Calculated properties

1. Ba3O8Sb2(10-11) surface (space group R-3m, #166): r2SCAN meta-GGA E_surf 0.6 J/m²
2. BaTe2(112) surface (space group I4/mcm, #140): r2SCAN+rVV10 E_surf 0.5 J/m²